Calculated properties

## 4H-silicon carbide, vanadium-on-C substitution, 4H, C k site, +3 charge state, off-center V, resembling a vacancy–interstitial pair, free-carrier scattering neglected, defect concentration 1×10²⁰ cm⁻³, 300 K, RTA
r²SCAN + T-matrix and Boltzmann transport results
remark: this method missed its lab check on dopants that give free carriers; the defect's scattering is probably a little low
phonon frequency (below which 50% of the heat is carried): 2.2 THz
phonon mean free path (below which 50% of the heat is carried): 2200 nm